[TASK on r2SCAN geometries] GaAs (F-43m) at a substitutional Hg doping level of 3.4×10²⁰ cm⁻³ (Ga-site dopant fraction x = 1.56%), periodically repeated neutral dopants, lattice constants fixed at the undoped r2SCAN values, no SOC (remark: the same calculation in HSE06 missed its lab check): computed change in the band gap (undoped host with as many holes in jellium) = 0.004 eV, rise of the absorption edge (undoped host with as many holes in jellium) = 0.288 eV, optical effective mass (undoped host with as many holes in jellium) = 0.385 m_e, unscreened plasma energy (undoped host with as many holes in jellium) = 1.11 eV
[LAK on r2SCAN geometries] Si-substituted GaAlAs2 (P-4m2, 12.5% of the Al sublattice, dopant concentration 1.4×10²¹ cm⁻³), ordered-alloy model without spin-orbit coupling, periodic arrangement of neutral dopant atoms, undoped bulk r2SCAN cell dimensions (remark: the same calculation in HSE06 missed its lab check): computed change in the band gap (undoped host with as many electrons in jellium) = -0.005 eV
[LAK on r2SCAN geometries] MgZnO2:Hf (space group Pmc2₁) with Hf substituting 6.25% of Mg, [Hf_Mg] = 1.3×10²¹ cm⁻³, ordered-alloy model without spin-orbit coupling, periodic arrangement of neutral dopant atoms, undoped bulk r2SCAN cell dimensions (remark: the same calculation in HSE06 missed its lab check): computed change in the band gap (undoped host with as many electrons in jellium) = -0.028 eV, rise of the absorption edge (undoped host with as many electrons in jellium) = 1.556 eV, optical effective mass (undoped host with as many electrons in jellium) = 0.595 m_e, unscreened plasma energy (undoped host with as many electrons in jellium) = 2.48 eV
[LAK on r2SCAN geometries] InP (F-43m) at 6.25% Ca occupancy of the In site (1.2×10²¹ Ca atoms per cm³), ordered neutral dopants, r2SCAN+rVV10 lattice parameters of the pristine host, spin-orbit coupling neglected (remark: the same calculation in HSE06 missed its lab check): computed change in the band gap (undoped host with as many holes in jellium) = 0.018 eV, rise of the absorption edge (undoped host with as many holes in jellium) = 0.477 eV, optical effective mass (undoped host with as many holes in jellium) = 0.581 m_e, unscreened plasma energy (undoped host with as many holes in jellium) = 1.71 eV
[LAK on r2SCAN geometries] P-4m2 Si3Ge containing P_Si substitutional defects at 3.8×10²⁰ cm⁻³ (1.04% of all Si sites), ordered alloy, neutral dopants repeated periodically, site with 4 Si neighbors, r2SCAN lattice constants of the undoped host, site symmetry -42m, SOC neglected (remark: the same calculation in HSE06 missed its lab check; another form is close in energy, and other methods may prefer it): computed change in the band gap (undoped host with as many electrons in jellium) = 0.003 eV
[TASK on r2SCAN geometries] AlP (F-43m) with Be on 6.25% of the Al sites (1.5×10²¹ cm⁻³), periodic array of neutral dopants, at the undoped r2SCAN lattice, no spin-orbit coupling (remark: the same calculation in HSE06 missed its lab check): computed change in the band gap (undoped host with as many holes in jellium) = 0.060 eV, optical effective mass (undoped host with as many holes in jellium) = 0.658 m_e, unscreened plasma energy (undoped host with as many holes in jellium) = 1.78 eV
[TASK on r2SCAN geometries] Si3Ge (space group P-4m2) in which Ga replaces 1.56% of the Ge atoms (1.9×10²⁰ cm⁻³), ordered-alloy model without spin-orbit coupling, periodic arrangement of neutral dopant atoms, undoped bulk r2SCAN cell dimensions (remark: the same calculation in HSE06 missed its lab check): computed change in the band gap (undoped host with as many holes in jellium) = 0.004 eV, optical effective mass (undoped host with as many holes in jellium) = 0.287 m_e, unscreened plasma energy (undoped host with as many holes in jellium) = 0.952 eV
[LAK on r2SCAN geometries] Zn2SnO4 (P4122) with 6.25% Ga substitution for Zn (1.5×10²¹ cm⁻³), r2SCAN cell dimensions of the dopant-free crystal, periodic neutral dopants on 6-coordinate sites with O ligands, local point group 2, spin-orbit effects excluded (remark: the same calculation in HSE06 missed its lab check; another form is close in energy, and other methods may prefer it): computed change in the band gap (undoped host with as many electrons in jellium) = -0.008 eV, rise of the absorption edge (undoped host with as many electrons in jellium) = 1.353 eV, optical effective mass (undoped host with as many electrons in jellium) = 0.465 m_e, unscreened plasma energy (undoped host with as many electrons in jellium) = 2.14 eV
[TASK on r2SCAN geometries] AlAs (F-43m) with Be on 3.12% of the Al sites (6.8×10²⁰ cm⁻³), periodic array of neutral dopants, at the undoped r2SCAN lattice, no spin-orbit coupling (remark: the same calculation in HSE06 missed its lab check): computed change in the band gap (undoped host with as many holes in jellium) = 0.028 eV, optical effective mass (undoped host with as many holes in jellium) = 0.557 m_e, unscreened plasma energy (undoped host with as many holes in jellium) = 1.30 eV
[TASK on r2SCAN geometries] c-SrTiO3:Cl (Pm-3m) with Cl_O on 2.08% of O sites, 1.0×10²¹ cm⁻³, periodically repeated neutral dopants, lattice constants fixed at the undoped r2SCAN values, no SOC (remark: the same calculation in HSE06 missed its lab check; forms that distort the whole host were lower): computed change in the band gap (undoped host with as many electrons in jellium) = 0.101 eV, optical effective mass (undoped host with as many electrons in jellium) = 0.763 m_e, unscreened plasma energy (undoped host with as many electrons in jellium) = 1.38 eV
[HSE06 on r2SCAN geometries] wurtzite CdS (P6₃mc) containing 1.2×10²¹ cm⁻³ of I on the S site (6.25% substitution), ordered neutral dopants, r2SCAN+rVV10 lattice parameters of the pristine host, spin-orbit coupling neglected (remark: this method missed its lab check): computed change in the band gap (undoped host with as many electrons in jellium) = -0.145 eV, rise of the absorption edge (undoped host with as many electrons in jellium) = 1.536 eV, optical effective mass (undoped host with as many electrons in jellium) = 0.469 m_e, unscreened plasma energy (undoped host with as many electrons in jellium) = 1.92 eV
[DFT (r2SCAN)] Si3Ge (space group P-4m2) in which Tl replaces 3.12% of the Ge atoms (3.8×10²⁰ cm⁻³), ordered-alloy model without spin-orbit coupling, periodic arrangement of neutral dopant atoms, undoped bulk r2SCAN cell dimensions (remark: the same calculation in HSE06 missed its lab check): computed change in the band gap (undoped host with as many holes in jellium) = 0.008 eV, optical effective mass (undoped host with as many holes in jellium) = 0.324 m_e, unscreened plasma energy (undoped host with as many holes in jellium) = 1.27 eV